DFT results

formula & system & method & remark & overall reaction energy per atom removed [eV] \\
\hline
HfF₄(100) with one added HfF₄ unit & reaction Hf* + 4 F* + 3 HI(g) → HfFI3(g) + 3 HF(g) at the added Hf atom (originally bonded to 6 F), 1.52 nm^2 surface supercell & ωB97M-V//r2SCAN+rVV10 & r2SCAN+rVV10 missed its lab check on which materials etch & 3.18 \\
α-AlF₃(112̄0) slab & reaction Al* + 3 F* + 2 NH3(g) → Al vacancy + AlF3(NH3)2(g) at a top Al atom (originally bonded to 5 F), 1.39 nm^2 surface supercell & HSE06-D3(BJ)//r2SCAN+rVV10 & not checked against measurements & 1.19 \\
fluorinated (1̄11)-oriented slab of monoclinic ZrO₂ with 18.0 × 10¹⁴ fluorine atoms per cm² & reaction Zr* + 4 F* + 2 Sn(acac)2(g) → Zr vacancy + ZrF2(acac)2(g) + 2 SnF(acac)(g) at a top Zr atom (originally bonded to 6 F; already out on the surface, 6.4 Å from its lattice site), for a reconstructed variant of the surface, lateral cell area 1.33 nm² & RPBE//r2SCAN+rVV10 & r2SCAN+rVV10 missed its lab check on which materials etch; the last uptake includes an O atom's return to its site; the surface has many rebuilt forms, and lower ones may exist; the surface is metastable, as it has a lower form & 0.07 \\
(110)-oriented MgF₂ surface & reaction Mg* + 2 F* + Zn(C2H5)2(g) → Mg vacancy + MgF(C2H5)(g) + ZnF(C2H5)(g) at a top Mg atom (originally bonded to 5 F), 1.58 nm^2 surface supercell & RPBE//r2SCAN+rVV10 & r2SCAN+rVV10 missed its lab check on which materials etch & 5.17 \\